{"compound": "oxygen-vacancy–fluorine complex near the amorphous SiO2/amorphous InGaZnO4 interface (model no. 2)", "system": "0.4 Å into the amorphous SiO2 from interface 1", "method": "HSE", "remark": "one site in one model; shallow levels aren't counted; includes a wider rearrangement of the stack", "stable charge state across the a-InGaZnO4 band gap [e]": 1}
{"compound": "C_O defect near the interface between amorphous Al2O3 and the amorphous InGaZnO4 beneath it", "system": "1.2 Å into the amorphous InGaZnO4 from interface 1", "method": "r²SCAN", "remark": "one site in one model; shallow levels aren't counted; includes a wider rearrangement of the stack", "stable charge state across the a-InGaZnO4 band gap [e]": 4}